## Ti5Ru4Zn (P4/mmm), (110) surface, 8.6 Å film
HISS results
remark: doubtful: it includes the strain energy of another functional's geometry
surface energy: 2.89 J/m²

## (11-20)-oriented KIBr2 surface (R-3m), 7.9 Å thick film
PBEsol+D3(BJ) results
ionization potential: 5.61 eV

## (0 0 1)-oriented YZn2Ge2 surface (Cmcm), 7.9 Å thick film
r2SCAN meta-GGA results
density of states within about 0.2 eV of the Fermi level: 0.379 states/eV per atom

## Zr2Ti3VC6 (P4/mmm), substitutional niobium impurity at the titanium site (Nb_Ti) (site 2 of 2), 1 of 12 replaced
HSE12s results
density of states within about 0.4 eV of the Fermi level: 0.198 states/eV per atom